Computed values

Crystal & Space group & Case & Functional & Remark & Result \\
\hline
low quartz (silicon dioxide) & - & Cu–Sn defect pair (Cu$_{i}$–Sn$_{Si}$), minimum-energy configuration at every charge state & r2SCAN & not checked against measurements & lowest principal value of the defect elastic dipole, q = +1, Fermi energy at the valence-band maximum (expansion positive) 1.5 eV; intermediate principal double-force moment of the defect (elastic dipole, positive = expansive), charge +1, Fermi level at the top of the valence band 4.0 eV; largest principal value of the elastic dipole tensor in charge state +1 with the Fermi level at the VBM (positive for lattice expansion) 10.1 eV \\
hexagonal La2O3 & P-3m1 & Sr on La's site next to a vacancy of O, in its lowest form at each charge & DD-r2SCAN & the supercell may bias an open shell's anisotropy; not checked against measurements & lowest principal value of the force dipole tensor at defect charge q = 0 (positive when it dilates the crystal) 2.5 eV; intermediate eigenvalue of the elastic dipole tensor in charge state 0 (positive for lattice expansion) 5.8 eV; largest eigenvalue of the defect force-dipole tensor at charge 0 (positive when the defect expands the lattice) 6.7 eV \\
3C-gallium(III) phosphide & - & vacancy–Mg defect pair (V$_{Ga}$–Mg$_{Ga}$), minimum-energy configuration at every charge state & DD-r2SCAN & the pair may not be bound; not checked against measurements & lowest principal value of the defect elastic dipole, q = -3, Fermi energy at the valence-band maximum (expansion positive) -10.3 eV; intermediate principal double-force moment of the defect (elastic dipole, positive = expansive), charge -3, Fermi level at the top of the valence band 0.4 eV; largest principal value of the elastic dipole tensor in charge state -3 with the Fermi level at the VBM (positive for lattice expansion) 0.7 eV \\
zinc-blende GaSb & F-43m & vacancy of Ga next to a vacancy of Sb, in its lowest form at each charge & HSE06 & not checked against measurements & lowest principal value of the defect elastic dipole, q = -2, Fermi energy at the valence-band maximum (expansion positive) -19.5 eV; intermediate principal double-force moment of the defect (elastic dipole, positive = expansive), charge -2, Fermi level at the top of the valence band -9.0 eV; largest principal value of the elastic dipole tensor in charge state -2 with the Fermi level at the VBM (positive for lattice expansion) -7.2 eV \\
2H-aluminum nitride & - & Hf–Ca defect pair (Hf$_{Al}$–Ca$_{Al}$), minimum-energy configuration at every charge state & DD-r2SCAN & not checked against measurements & lowest principal value of the defect elastic dipole, q = +1, Fermi energy at the valence-band maximum (expansion positive) 25.0 eV; intermediate principal double-force moment of the defect (elastic dipole, positive = expansive), charge +1, Fermi level at the top of the valence band 26.7 eV; largest principal value of the elastic dipole tensor in charge state +1 with the Fermi level at the VBM (positive for lattice expansion) 29.6 eV \\
3C-silicon carbide & F$\bar{4}$3m & H–Al defect pair (H$_{i}$–Al$_{Si}$), minimum-energy configuration at every charge state & HSE06 & not checked against measurements & lowest principal value of the force dipole tensor at defect charge q = 0 (positive when it dilates the crystal) 3.8 eV; intermediate eigenvalue of the elastic dipole tensor in charge state 0 (positive for lattice expansion) 10.1 eV; largest eigenvalue of the defect force-dipole tensor at charge 0 (positive when the defect expands the lattice) 12.0 eV \\
tetragonal hafnium orthosilicate (HfSiO$_4$) & I4$_1$/amd & P–Al defect pair (P$_{Si}$–Al$_{Si}$), minimum-energy configuration at every charge state & HSE06 & not checked against measurements & lowest principal value of the force dipole tensor at defect charge q = 0 (positive when it dilates the crystal) 3.6 eV; intermediate eigenvalue of the elastic dipole tensor in charge state 0 (positive for lattice expansion) 3.6 eV; largest eigenvalue of the defect force-dipole tensor at charge 0 (positive when the defect expands the lattice) 6.4 eV \\
diamond cubic silicon & Fd$\bar{3}$m & Pt–Bi defect pair (Pt$_{Si}$–Bi$_{Si}$), minimum-energy configuration at every charge state & r2SCAN & the spin is unsure & lowest principal value of the force dipole tensor at defect charge q = 0 (positive when it dilates the crystal) 1.1 eV; intermediate eigenvalue of the elastic dipole tensor in charge state 0 (positive for lattice expansion) 8.2 eV; largest eigenvalue of the defect force-dipole tensor at charge 0 (positive when the defect expands the lattice) 17.1 eV \\